Simulation summary

a shorted capacitor of monoclinic (P21/c) Hf0.5Zr0.5O2 (001) between N-ended TiN(111) electrodes, 8 cation planes thick, ordered alloy, clamped to the polar phase's lattice, twofold axis a along the polar phase's long axis, rock-salt TiN strained to fit the film, abrupt single-domain model
functional: LDA on r2SCAN+rVV10 geometries
remark: not checked against measurements; an electrode reconstructed; an electrode reconstructed in the reference capacitor
energy relative to the same capacitor with the film in the polar phase: 29 meV per formula unit
interfacial and field component of the energy relative to the capacitor with a polar film: 0.68 J m⁻²

Pt(110)/ZrO2(100)/Pt(110) heterostructure in short circuit with ZrO2 in the P42/nmc phase, 8 cation planes thick, clamped to the polar phase's lattice, pseudocubic indices, fourfold axis in the plane along the polar phase's long axis, fcc Pt strained to fit the film, abrupt single-domain model
functional: RPBE on r2SCAN+rVV10 geometries
remark: not checked against measurements; the electrode is strained by up to 5.3%; an electrode reconstructed; an electrode reconstructed in the reference capacitor
energy relative to the same capacitor with the film in the polar phase: 22 meV per formula unit
interfacial and field component of the energy relative to the capacitor with a polar film: -0.19 J m⁻²